Calculated properties

When the recoil ejection of SiH from the surface of Si(110), with one H on each top Si atom (kick 25° from the outward normal at a random open azimuth to the group SiH as a whole, which has 3 Si-Si bonds to the surface and whose Si lies 1.22 Å below the highest atom, 1.25 nm² cell at 0 K, one trajectory after a recoil of 11.61 eV) is calculated with r2SCAN molecular dynamics, the magnetic moment summed over the atomic spheres of the SiH at 7.28 fs is 0.00 Bohr magnetons, the magnetic moment summed over the atomic spheres of the SiH at 13.63 fs is 0.00 Bohr magnetons, the magnetic moment summed over the atomic spheres of the SiH at 21.46 fs is 0.22 Bohr magnetons, the magnetic moment summed over the atomic spheres of the SiH at 30.11 fs is 0.44 Bohr magnetons, the magnetic moment summed over the atomic spheres of the SiH at 40.53 fs is 0.05 Bohr magnetons and the magnetic moment summed over the atomic spheres of the SiH at 53.05 fs is 0.03 Bohr magnetons. When the recoil ejection of SiH from the surface of Si0.5Ge0.5(100)-(2×1), with one H on each dimer atom (kick 25° from the outward normal at a random open azimuth to the group SiH as a whole, which has 3 Si-Ge bonds to the surface and whose Si lies 1.47 Å below the highest atom, 1.22 nm² cell at 0 K, one trajectory after a recoil of 8.095 eV) is calculated with r2SCAN molecular dynamics, the magnetic moment summed over the atomic spheres of the SiH at 138.88 fs is 0.26 Bohr magnetons and the magnetic moment summed over the atomic spheres of the SiH at 178.57 fs is 0.26 Bohr magnetons.